formula; space group; case; theory; result
Ti3Mo5; Pbam; -; PET-MAD-S 1.6 (machine-learned potential); bulk elastic modulus 172 GPa
tetragonal Li2CaZrAs4; P4mm, No. 99; (110) biaxial strain, ε = +1.5%; MACE-MPA-0 (machine-learned potential); "energy relative to the unstrained structure 3.164 meV per atom; average of the two in-plane principal stresses (tension taken as positive) 1.694 GPa"